compound  symmetry  system  theory  remark  result
OZn  -  Pd substituting for Zn (PdZn), charge +1, spin 3/2, about C3v symmetry, nucleus: Zn with 4 O at 1.95 to 2.02 Å, 3.24 Å from the atom with the most spin, mean of 3 alike  HSE06 hybrid DFT  -  ⁶⁷Zn electric quadrupole coupling e²qQ/h 12.8 MHz; EFG asymmetry (Vxx − Vyy)/Vzz 0.36; spin density integrated over the atom's Voronoi cell 0.003 electrons; s-projected spin magnetization within the atom's PAW sphere -0.001 electrons; p-projected spin magnetization within the atom's PAW sphere -0.001 electrons; d-projected spin magnetization within the atom's PAW sphere 0.005 electrons
gaseous GeH3Ph  -  name: phenylgermane  G0W0@ωB97X-D3(BJ)//ωB97X-D3(BJ)  -  EB of occupied level 7 (numbered from the HOMO, degenerate levels grouped) 14.6 eV; EB of occupied level 8 (numbered from the HOMO, degenerate levels grouped) 15.2 eV; EB of occupied level 9 (numbered from the HOMO, degenerate levels grouped) 15.5 eV; EB of occupied level 10 (numbered from the HOMO, degenerate levels grouped) 17.0 eV; EB of occupied level 11 (numbered from the HOMO, degenerate levels grouped) 18.3 eV; EB of occupied level 12 (numbered from the HOMO, degenerate levels grouped) 19.7 eV
RuAl/Hf₀.₅Zr₀.₅O₂/RuAl capacitor (polar Pca2_1 (001) film, (110) electrodes, short-circuited)  -  8 cation planes thick, ordered alloy, CsCl-type RuAl strained to fit the film, abrupt single-domain model, polarization counted from cubic fluorite, with 1/2 O removed and 1/2 N added for each outermost cation at its top interface, polarized away from the top interface, planes counted from the interface that the polarization points away from  r²SCAN+rVV10  not checked against measurements  out-of-plane polar cation–anion displacement in cation layer 2 0.28 Å; out-of-plane polar cation–anion displacement in cation layer 3 0.29 Å; out-of-plane polar cation–anion displacement in cation layer 4 0.29 Å; out-of-plane polar cation–anion displacement in cation layer 5 0.29 Å; out-of-plane polar cation–anion displacement in cation layer 6 0.29 Å; out-of-plane polar cation–anion displacement in cation layer 7 0.30 Å
alpha-quartz O₂Si  -  H–P complex (Hᵢ–P_Si), total magnetization (μB): 1 for q = +1, 0 for q = 0, metastable minimum for q = 0  r2SCAN meta-GGA  it has rearranged away from the named sites; one charge is never the lowest (negative U); one vibration describes it poorly; such barriers missed their lab check, and real ones can be far lower  classical electron capture barrier at charge +1 from the configuration coordinate diagram 2.46 eV; Marcus barrier for electron capture in charge state +1 1.09 eV; hole capture barrier Eb (classical, CCD, initial charge state q = 0) 0.05 eV; activation barrier for capture of a hole at charge 0, Marcus model 0.00 eV
O vacancy with 2 N in place of 2 O beside it near the interface of Al2O3 on Al0.25Ga0.75N(0001)  -  a-Al₂O₃/Al₀.₂₅Ga₀.₇₅N(0001) Ga-face, interface 1, 0.8 Å into the a-Al₂O₃  HSE06 hybrid DFT  one site in one model; a metastable level; this method missed its lab check  ε(0/-1) − E_VBM, Al₀.₂₅Ga₀.₇₅N 3.57 eV; ε(-1/-2) − E_VBM, Al₀.₂₅Ga₀.₇₅N 3.49 eV
C  Fd-3m  Na interstitial (Naᵢ), charge state -1, free-carrier scattering neglected  HSE06 (partly with r²SCAN force constants) + T-matrix and Boltzmann transport  the same calculation in r2SCAN missed its lab check on dopants that give free carriers; from a small supercell, whose images affect the defect strongly  κph (T = 300 K, n_def = 1 × 10¹⁷ cm⁻³) 2590 W/mK; lattice thermal conductivity (LTC) with 1 × 10^18 defects/cm^3 at T = 300 K 2380 W/mK; κL at 300 K with 1 × 10¹⁹ defects/cm³ 1500 W/mK; κ_latt(300 K) at a defect concentration of 1×10²⁰ cm⁻³ 581 W/mK
aqueous-phase reaction of H2O with SiH(SiH₃)₂-SiH₃ (Si cluster model) that breaks the Si-Si bond  -  4 additional explicit water molecules, pure water, associative pathway, not the lowest one found  LC-ωPBE-D3(BJ)/SMD//B3LYP-D4  this method missed its lab check  overall free-energy barrier ΔG‡ (25 °C, largest climb from the reactants or any earlier minimum) 163.0 kJ mol⁻¹
bixbyite O₃Y₂  -  N–F complex (NO–FO), charge +1, spin 1/2, about C1 symmetry, nucleus: F with 4 Y at 2.33 to 2.53 Å, part of the defect, 2.96 Å from the atom with the most spin  PBEsol on HSE06 geometries  in a test radical the isotropic part was over 25% off the all-electron value  isotropic part of the fluorine-19 hyperfine coupling -3.34 MHz; axial component b of the fluorine-19 hyperfine interaction (A∥ = a_iso + 2b) 2.82 MHz
aqueous HO₂⁻ etch step that breaks the Si-O bond of the SiO₂ model cluster Si(OSiH₃)₃-OSiH₃ but not the etchant's O-O bond  -  extra explicit waters: 3, etchant: 1 M, mechanism: associative  B3LYP-D4/C-PCM  this method missed its lab check  free energy rise between the two structures that determine the ωB97M-V barrier (25 °C) 65.4 kJ mol⁻¹
elementary step SiH₃N(CH₃)₂* → N(CH₃)₂* + SiH₃* over the Si termination of Mo₃Si(110) in the presence of preadsorbed iodine (5.9 atoms/nm²)  -  lateral cell area: 1.35 nm²  harmonic transition-state theory on r²SCAN+rVV10//rev-vdW-DF2  the same calculation in rev-vdW-DF2 missed its lab check on clean surfaces' barriers; the layer rearranges into a higher form than its reference, and a lower one may exist; may be too fast, as any rise to the separated fragments isn't counted  log10 k_fwd (s⁻¹) at 200 °C -15.4; log10 k_fwd (s⁻¹) at 300 °C -11.1; log10 k_fwd (s⁻¹) at 400 °C -8.0; log10 of the unblocked reaction probability per gas-surface encounter at 300 °C (no blocking by the layer) -24.0
NiCl* on NiSi₂(111) (Si-terminated) with 8.7 Cl per nm² pre-adsorbed  -  lateral cell area: 1.15 nm²  r²SCAN+rVV10//rev-vdW-DF2  the same calculation in rev-vdW-DF2 missed its lab check on clean surfaces; the surface itself rearranges; the layer rearranges into a higher form than its reference, and a lower one may exist  ΔEf (vs. Ni(s), HCl(g), H₂(g)) 0.28 eV; E_ads − E_ads(clean surface), positive if weaker 1.69 eV
Si₂Ta  P6₂22  B interstitial (Bᵢ), lowest-energy site, B coordinated by 4 Si and 4 Ta, B from B₂H₆ with H₂ as by-product  PBEsol on rescaled r²SCAN geometries  not checked against measurements  solution energy without ZPE correction 1.63 eV; dissolution energy with r2SCAN zero-point correction 1.31 eV
hexagonal La₂O₃  P-3m1  Y–Sr complex (YLa–SrLa), charge 0, spin 1/2, about C1 symmetry, nucleus: La with 7 O at 2.32 to 2.85 Å, 2.85 Å from the atom with the most spin  DD-PBE0 on HSE06 geometries  a lower, rearranged state exists; the isotropic part lacks core polarization  isotropic HFCC for lanthanum-139 -1.74 MHz; lanthanum-139 axial hyperfine parameter b (with A∥ = a + 2b) 10.7 MHz
near-interfacial oxygen vacancy in the Al₂SiO₅/GaN(0001) system  -  2.4 Å into the amorphous Al2SiO5 from interface 1, the Ga face, (0001), of GaN against Al2SiO5, total charge 0, reaction: Si-Si + H2 → Si-H + H-Si  r²SCAN + transition-state theory with a kT/h prefactor  one path at one site in one model; not checked against measurements  log10 of the ZPE-corrected reverse rate constant in s⁻¹ at 125 °C -16.5; log10 of the ZPE-corrected reverse rate constant in s⁻¹ at 400 °C -4.2
O vacancy binding two H atoms in amorphous Ga-Zn-O (Ga:Zn = 1:1)  -  -  DD-PBE0  a learned potential made the glass; not checked against measurements  site-to-site variation (1σ) in the lowest single-hop activation barrier for 2 metal–H → metal–H + hydroxyl with net charge 0 0.12 eV
an Al vacancy near the interface of SiO2 on the polar faces of Al0.25Ga0.75N  -  3.1 Å into the Al0.25Ga0.75N from interface 1, the metal face, (0001), of Al0.25Ga0.75N against SiO2, at a site bonded to 4 N  HISS  one site in one model; a broken-symmetry spin state; the same calculation in HSE06 missed its lab check  effective correlation energy U_eff at charge state 0 0.45 eV
a-In–Ga–Zn–O with cation ratio In:Ga:Zn = 3:1:1  -  O atom (bonded to 2 In and 1 Ga at 1.93 to 2.19 Å), defect-free, melt-quenched sample 7  r2SCAN meta-GGA  such values missed their lab check; a learned potential made the glass  electric quadrupole coupling constant C_Q of the O-17 nucleus 4.38 MHz; electric-field-gradient (EFG) asymmetry η 0.58
amorphous Ga-Zn-O with Ga:Zn = 1:5  -  O atom (bonded to 4 Zn at 1.95 to 2.02 Å) (the lower in coupling of 2 such), defect-free, melt-quenched sample 3  r2SCAN meta-GGA  such values missed their lab check; a learned potential made the glass  electric quadrupole coupling constant C_Q of the O-17 nucleus 2.12 MHz; electric-field-gradient (EFG) asymmetry η 0.06
CH₂NH₂(ads) → CHNH₂(ads) + H(ads) on Al-terminated D023-ZrAl₃(110)  -  -  RPBE//rev-vdW-DF2  not checked against measurements  reaction energy for separately adsorbed reactants and products 1.07 eV
AlN  -  Zr–Zr complex (ZrAl–ZrAl), charge -1, spin 1/2, about Cs symmetry, nucleus: Al with 4 N at 1.83 to 1.90 Å, 3.25 Å from the atom with the most spin, mean of 2 alike  r²SCAN on HSE06 geometries  the isotropic part lacks core polarization  isotropic ²⁷Al HFCC 20.8 MHz; axial part b of the aluminum-27 hyperfine interaction (A∥ = A_iso + 2b) 1.25 MHz
polar o-ZrO₂ co-doped on the cation sublattice with Zn (3.12%) and W (3.12%)  -  cell relaxed to zero stress, single Zr₃₀ZnWO₆₄ SQS, lowest-energy polarization inversion path found with no imposed uniformity, 32 f.u.  r2SCAN meta-GGA  not checked against measurements  polarization switching barrier 15.6 meV per formula unit
amorphous In-Ga-O with In:Ga = 1:1  -  O atom (neighbours In at 2.04 Å (which has 6 O), In at 2.08 Å (7 O), In at 2.10 Å (3 O); 2.97 Å from the defect) at an O vacancy with one H 2.5 Å away (charge -1; as H on metal; the missing O was bonded to 3 In; the metals nearest to the vacant site are In at 1.6 Å, In at 1.9 Å, In at 2.2 Å, Ga at 3.2 Å and In at 3.5 Å)  r2SCAN meta-GGA  such values missed their lab check; a learned potential made the glass; metals trap two of the electrons, and in HSE06 such forms are almost never as stable as charge +1  electric quadrupole coupling constant C_Q of the O-17 nucleus 4.24 MHz; electric-field-gradient (EFG) asymmetry η 0.35
otherwise H-covered Ge(110)  -  reaction AlCl3(g) → AlCl2* + Cl* (dissociative adsorption) at two bonded surface atoms (bare Ge and bare Ge), 1.36 nm² cell  HSE06-D3(BJ)//r²SCAN+rVV10  not checked against measurements  E_ads before reaction (negative = bound) -1.79 eV; reaction energy relative to the separated reactants -1.59 eV
O₂Ru  P4₂/mnm  rutile-type, [001] shear of (010) planes, otherwise stress-free  r2SCAN meta-GGA  run without spin, though a magnetic state lies lower at the highest stress; past the first instability in r2SCAN  shear stress based on instantaneous area at a shear strain γ of 26.2% 28.4 GPa; shear stress based on instantaneous area at a shear strain γ of 27.1% 28.7 GPa